Within r2SCAN+rVV10, a single adatom of Mo on Cu(100) with one quarter of its top-layer sites taken by Ni (remark: functionals disagree on its spin; the added element's arrangement is assumed) is found to have a d_TS(ad–Cu), shortest, lowest-barrier hop of 2.47 Å, a height h at the TS of the most favorable hop, above the top atom of the clean surface of 2.01 Å, a Bader partial charge at the lowest-barrier hop's transition state of 0.38 e and an abs(m_s) of the adatom from Hirshfeld partitioning, saddle point of the lowest-barrier hop of 4.32 μB.

Within RPBE, an isolated Mo adatom on 2 ML of pseudomorphic Cu on Co(0001) (remark: the added element's arrangement is assumed) is found to have a d_TS(ad–Cu), shortest, lowest-barrier hop of 2.58 Å, a height h at the TS of the most favorable hop, above the top atom of the clean surface of 2.08 Å, a Bader partial charge at the lowest-barrier hop's transition state of 0.39 e and an abs(m_s) of the adatom from Hirshfeld partitioning, saddle point of the lowest-barrier hop of 3.99 μB.

a single Rh adatom on two layers of pseudomorphic Cu on Rh(111) was studied in DFT-PBEsol (remark: the added element's arrangement is assumed), where its d_TS(ad–Cu), shortest, lowest-barrier hop equals 2.36 Å, its height h at the TS of the most favorable hop, above the top atom of the clean surface equals 1.62 Å, its Bader partial charge at the lowest-barrier hop's transition state equals -0.23 e and its abs(m_s) of the adatom from Hirshfeld partitioning, saddle point of the lowest-barrier hop equals 0.00 μB.

a single Cu adatom on one layer of pseudomorphic Cu on W(110) was studied in r2SCAN+rVV10 (remark: the added element's arrangement is assumed), where its d_TS(ad–Cu), shortest, lowest-barrier hop equals 2.28 Å, its height h at the TS of the most favorable hop, above the top atom of the clean surface equals 1.51 Å, its Bader partial charge at the lowest-barrier hop's transition state equals -0.08 e and its abs(m_s) of the adatom from Hirshfeld partitioning, saddle point of the lowest-barrier hop equals 0.00 μB.